Calculated properties

formula; case; method; remark; result
4H-SiC; arsenic-chlorine pair (AsSi–ClC), on the hexagonal C and hexagonal Si sites, net moment 1 μB at charge +1 and 0 μB at charge 0; HISS; "depends on the cell's size; this method missed its lab check"; "(+/0) charge transition level above the VBM 2.96 eV; (+/0) charge transition level below the CBM 0.73 eV"
cubic Sc₂O₃; aluminum-zirconium pair (AlSc–ZrSc), most stable geometry for each charge state; HSE06; not checked against measurements; "(0/-) charge transition level above the VBM 5.15 eV; shift per unit pressure of the (0/-1) defect level measured from the valence band edge, E_T − E_V 18 meV/GPa; d(E_C − E_T)/dp, 0/-1 level -10 meV/GPa"
alpha-quartz SiO₂; sulfur-zirconium pair (SO–ZrSi), most stable geometry for each charge state; r2SCAN; not checked against measurements; (2+/+) charge transition level above the VBM 0.57 eV
monoclinic HfO₂; silicon-hydrogen pair (Si_Hf–Hᵢ), total spin moment of 0 μB in the +1 charge state and 1 μB in the 0 charge state; HSE06; one charge is never the lowest (negative U); "(+/0) charge transition level above the VBM 4.56 eV; (+/0) charge transition level below the CBM 1.16 eV"
wurtzite AlN; vanadium substitutional on aluminum, most stable geometry for each charge state; r2SCAN; not checked against measurements; "(2+/+) charge transition level above the VBM 1.15 eV; shift per unit pressure of the (+2/+1) defect level measured from the valence band edge, E_T − E_V 1 meV/GPa; d(E_C − E_T)/dp, +2/+1 level 41 meV/GPa"